Calculated properties

With r2SCAN, we obtain for substitutional Sn on the Al site at the Σ3 (112)[1-10] symmetric tilt grain boundary of CsCl-type RhAl (Γ = 1/0.87 atoms/nm²) (remark: not checked against measurements) a segregation energy at the most stable site, relative to a substitutional site in bulk RhAl (negative = favorable segregation) of -0.89 eV.